According to r²SCAN+rVV10, a surface O atom (bonded to H and Si, and to Al of the adsorbate; donating an H bond to O; 0.1 Å below the adsorbate-free surface's top heavy atom) beside intact adsorbed AlCl3 on a-SiO2 (4.1 OH/nm²) (coverage 0.69 per nm²) (remark: one small patch, and a learned potential made the glass; the surface is metastable, as it has a lower form) has a bond length O-H of 1.06 Å, a bond length O-Si of 1.65 Å, a bond length O-Al (to the adsorbate) of 1.85 Å and a hydrogen-bond length from H to its acceptor (donated to O) of 1.39 Å.